We ran r2SCAN+rVV10 on a surface Mo atom (bonded to O, H and 10 Mo, and to O of the adsorbate; 1.2 Å below the adsorbate-free surface's top heavy atom) beside the adsorbed product of the step H2O → OH* + H* (H2O dissociates at a bond to H) on Mo(110) surface with a 1/2 ML (2×1) oxygen overlayer in threefold sites (coverage 0.89 per nm²) (remark: the product may have lower forms) and found that its length of the Mo–O bond is 2.07 Å, its length of the Mo–H bond is 2.10 Å, its min. Mo-Mo bond distance is 2.65 Å, its longest Mo–Mo bond length is 3.17 Å and its surface–adsorbate Mo–O bond length is 2.10 Å.